C8H8OSe2 (space group P-1, no. 2)
functional: r²SCAN+D3(BJ)
ΔEf: -0.12 eV/atom